DFT results

| formula | space group | functional | result |
|---|---|---|---|
| Au₂VZr₅ | P4̄m2 | DFT-r2SCAN | formation energy per atom -0.33 eV per atom |
| Ba4GeP4 | P42/nmc | r2SCAN+rVV10 | conduction-band effective mass 0.61 m_e |